First-principles data

With anisotropic Eliashberg theory in r²SCAN, we obtain for monoclinic Hf4S (P2/c, no. 13) a Tc within anisotropic Migdal-Eliashberg theory at the r2SCAN level of 1.0 K.
Calculations on CsTl3Mn2Sn2Te8 (P222) with r²SCAN+rVV10 yield a heat of formation of -0.49 eV atom⁻¹.
With HSE06 hybrid DFT, we obtain for monoclinic Cs4Hg3ZnGa4Te12 (C2/c, no. 15) a computed minimum direct band gap of 1.81 eV.
With r2SCAN meta-GGA, we obtain for zinc-blende cobalt monoselenide a bulk modulus K of 61 GPa.
Calculations on rhombohedral MgGe2P2Cl2 (R-3m, no. 166) with r²SCAN+rVV10 yield a mean atomic volume of 22.4 Å^3/atom.
Calculations on La2W2O9 (P-1) with HSE06 hybrid DFT yield a computed energy gap of 4.63 eV.
Calculations on Y2Te3S2 (Cmcm) with r2SCAN meta-GGA yield a mass per unit volume of 5.60 g/cm³, an E_hull (compound itself excluded from the hull) of 153 meV atom⁻¹, an E_coh of 4.40 eV atom⁻¹ and a D(EF) of 0.17 per eV per atom.
With r2SCAN meta-GGA, we obtain for cubic Cu4InSn (F-43m, no. 216) a magnetic moment of 0.00 μ_B/atom.